Ga4B3P7 in Imm2, no. 44 | PET-MAD-S 1.6 (machine-learned potential) | formation enthalpy: -0.34 eV/atom